According to DD-r2SCAN, Ni on Ti's site in anatase TiO2 [I41/amd] (net spin 1 μB at charge +1 and 0 μB at charge 0) (remark: the same atoms are lower as another defect; a lower electronic state was found; such barriers missed their lab check, and real ones can be far lower) has a classical capture barrier from the configuration-coordinate curves (electron capture at charge +1) of 0.61 eV.
At the HISS level, Sr on Hf's site next to a vacancy of O in monoclinic HfO2 [P21/c] (on the O site with 3 Hf neighbours at a mean 2.08 Å, net spin 1 μB at charge -1 and 0 μB at charge -2) (remark: the host also self-traps holes; such values missed their lab check) shows an emission width at 0 K (hole capture at charge -2) of 0.50 eV.
At the HSE06 ΔSCF on r2SCAN+rVV10 geometries level, an N atom (in C6H19N3OTa; bonded to 2 C and Ta; one of 3 alike) of the adsorbed product of the step O-Ta(NMe2)4* + H2O → O-Ta(NMe2)3(OH)* + HNMe2 (earlier: Ta(NMe2)5 binds at O-H and loses NMe2 as HNMe2) on Ta2O5 (amorphous, 4.7 surface OH per nm²) (surface concentration Γ = 0.79 nm⁻²) (remark: its lab check passed, but had no case like this; one small patch, and a learned potential made the glass; the surface is metastable, as it has a lower form; the product may have lower forms) shows a core-level N 1s binding energy (from the vacuum level of the adsorbate-free surface, calibrated to one measured line) of 402.96 eV.
According to ωB97M-V/SMD//B3LYP-D4, cleavage of the Hf–O bond of HfF3–OSi(OH)3, a molecular model of hafnium silicate, by HF together with H3O⁺ in water (explicit solvation by 3 extra waters, 1 molar etchant in preassociated form, bond from metal to entering group formed first) (remark: this method missed its lab check; the change with temperature is unreliable; B3LYP-D4 and ωB97M-V disagree, so the saddle may be misplaced; the metal has fewer neighbors than in many solids, so may react far more easily than its film; the metal may hold too few waters; ωB97M-V's barriers on metals are below measured ones; forms with a further bridge, which can be much lower, were left out) has a Gibbs energy barrier at 80 °C (largest rise from the reactants or any minimum reached first) of 26.3 kJ/mol and a log10 of the Eyring rate per bond in s⁻¹ (80 °C, 1 mol/L of preassociated etchant) of 9.0.